Computed values

YScAsTe [R3m], (11-20) surface, 6.0 Å film
functional: optPBE-vdW
WF: 3.78 eV

Ba$_6$ZrS$_8$ [Fm$\bar{3}$m]
functional: DFT (r2SCAN)
computed widest band gap in the vicinity of the Fermi level: 2.609 eV
computed energy of the lowest unoccupied state relative to the highest occupied state: 2.609 eV

Mo$_3$S$_4$ [R$\bar{3}$], Br on the S site (Br$_\text{S}$) (3-fold site), 1 in 16
functional: vdW-DF-C09
remark: doubtful: it includes the strain energy of another functional's geometry
energy of substitution: -0.35 eV

tetragonal IrPdNi2Si2 [P4mm], neutral palladium-on-silicon antisite defect (PdSi) (next to 1 Ir, 4 Ni and 4 Pd), 24-atom cell
functional: hybrid DFT (HSE06)
electronic density of states near the Fermi level (within about 0.4 eV): 0.452 states/eV per atom

Ti$_2$NbGe$_6$ [C222], (0 0 1) facet, 20.2 Å film
functional: DFT (PBEsol)
electronic density of states near the Fermi level (within about 0.2 eV): 0.565 states/eV per atom

WSi$_2$C$_3$ [Imm2], (0 1 0) facet, 14.3 Å film
functional: BLYP
electronic density of states near the Fermi level (within about 0.2 eV): 0.298 states/eV per atom

TiMo$_3$S$_7$Te [P3m1]
functional: DFT (LDA)
remark: doubtful: the smearing may have much effect on the result
maximum site-projected spin moment: 0.002 μ_B

PtPd3In4 [R-3m], neutral In vacancy (next to 5 Pd and 3 Pt), 32-atom cell, from the pure elements
functional: DFT (r2SCAN)
remark: doubtful
E$_{form}$: 1.31 eV

TaCo$_2$Al [Fm$\bar{3}$m], Re on the Ta site (Re$_\text{Ta}$), 1 in 8
functional: PET-OMat-S (machine-learned potential)
energy of substitution: 1.43 eV

CaC$_4$O$_4$ [I4$_1$/amd], neutral C vacancy (V$_\text{C}$) (2-fold site), 36-atom cell
functional: r2SCAN+D3(BJ)
net spin magnetic moment per cell: 2 μ_B
maximum site-projected spin moment: 0.688 μ_B

Ca$_2$Rh$_3$As [R$\bar{3}$m]
functional: SOGGA
electronic density of states near the Fermi level (within about 0.4 eV): 0.578 states/eV per atom

Cd$_2$HgTe$_3$ [Cc], (0 1 0) facet, 20.7 Å film
functional: DFT (PBEsol)
E$_{vac}$ − E$_{CBM}$: 4.46 eV

SrSe3 [P-421m]
functional: DFT (r2SCAN)
E$_f$: -1.13 eV per atom

Ti$_5$Mo$_3$ [P4/mmm], (1 1 0) facet, 4.5 Å film
functional: DFT (LDA)
WF: 4.81 eV

Fe$_3$Al$_2$Si$_3$ [P$\bar{1}$], Te on the Al site (Te$_\text{Al}$) (13-fold site), 1 in 8
functional: DFT (r2SCAN)
remark: doubtful
net spin magnetic moment per cell: 3 μ_B
maximum site-projected spin moment: 0.975 μ_B

Hf$_8$Si [I4/mmm], (1 0 0) facet, 9.3 Å film
functional: DFT (r2SCAN)
electronic density of states near the Fermi level (within about 0.2 eV): 0.905 states/eV per atom